Simulation summary

TASK gives Ga2SeS in Pnma a theoretical excess of the least direct gap over the band gap in TASK of 0.00 eV.

the bands' velocities (r2SCAN, with PBEsol's spin-orbit correction) gives Ba2IrZn in R3m a plasma energy in r2SCAN of 2.87 eV.

r2SCAN+rVV10 gives CaAgBi in P6_3mc a density of 7.57 g/cm³, an energy above competing phases of -25 meV/atom and a cohesive energy of 3.29 eV/atom.

r2SCAN meta-GGA gives the (100) surface of In2V2O7 in C2/m a surface energy of 0.9 J/m2.

r2SCAN+rVV10 predicts that La2BiTe5 in Amm2 has a formation energy of -1.2 eV/atom.

r2SCAN meta-GGA predicts that V2GaC MAX phase has a phonon-limited resistivity at 300 K along the best direction of 17.50 μΩ cm.

r2SCAN meta-GGA gives B2 ScAl a net magnetic moment of 0.0 μB/atom.

r2SCAN meta-GGA gives Hf2Ta2Rh in I4/mmm a bulk modulus of 172 GPa.

r2SCAN, intrinsic part, bands filled at 300 K predicts that mitrofanovite Pt3Te4 in R-3m has a spin Hall conductivity in r2SCAN with the spin along its own flow of 128 ħ/e S/cm and a spin Hall conductivity in r2SCAN of 106 ħ/e S/cm.

AMSET without the carriers' screening of phonons (r2SCAN's bands fitted to HSE06's, with spin-orbit coupling) predicts that ordered AgGaTe1.5S0.5 in C2 (temperature: 600, bands: hse06, carriers: holes, doping: 19) has a mobility of holes at 600 K by AMSET of 32 cm²/(V s), a mobility of holes at 600 K by AMSET along the second-best axis of 25 cm²/(V s), a share of polar phonons in the pure crystal's scattering of holes at 600 K of 93 %, a rate at which polar phonons scatter holes in the pure crystal at 600 K of 83.4 per ps, a mobility with 10¹⁹ holes per cm³ at 600 K by AMSET of 24 cm²/(V s) and a conductivity with 10¹⁹ holes per cm³ at 600 K by AMSET of 39 S/cm.

r2SCAN+rVV10 predicts that Ba2Ag2Sn in C2/c has a density of 6.70 g/cm³, an energy above competing phases of 11 meV/atom, a cohesive energy of 3.34 eV/atom and a states at Fermi level of 0.10 per eV per atom.

Boltzmann equation in r2SCAN+rVV10 predicts that Ge5Te6 in R-3m has a share of the lattice thermal conductivity that is tunnelling between modes at 300 K by the Boltzmann equation in r2SCAN of 16.95 % and a mean width of the phonons, as a share of their frequency, at 300 K by the Boltzmann equation in r2SCAN of 2.46 %.

r2SCAN+rVV10 gives LiMn3Br8 in R-3m a density of 4.38 g/cm³, an energy above competing phases of 5 meV/atom, a cohesive energy of 3.19 eV/atom and a states at Fermi level of 0.74 per eV per atom.

r2SCAN meta-GGA gives TiReSi in P-62m a formation energy of -0.8 eV/atom.

r2SCAN+rVV10 gives Sc5GeTe4 in I4/m a bulk modulus of 69 GPa.

Boltzmann equation in r2SCAN+rVV10 gives Mg2HgTe3 in Cc a ratio of the best direction's lattice thermal conductivity to the worst's at 300 K by the Boltzmann equation in r2SCAN of 1.21, a lattice thermal conductivity in its worst direction at 300 K by the Boltzmann equation in r2SCAN of 1.05 W/(m K), a mean width of the phonons, as a share of their frequency, at 300 K by the Boltzmann equation in r2SCAN of 2.90 % and a mean lattice thermal conductivity in r2SCAN with dispersion forces at 300 K of 1.19 W/(m K).